First-principles data

Q: What does RPBE//r²SCAN+rVV10 give for the reaction PH3(g) → PH2* + H* (dissociative adsorption) at the two atoms of one dimer (bare Si and bare Si) on clean Si(001)-2×1 with one C atom at the nearest top-layer site of the same type, not bonded to the site (2.36 nm² cell) (remark: not checked against measurements)?
A: The adsorption energy before reaction (negative if bound) is -0.71 eV and the reaction energy (from the separated reactants to the product) is -1.80 eV.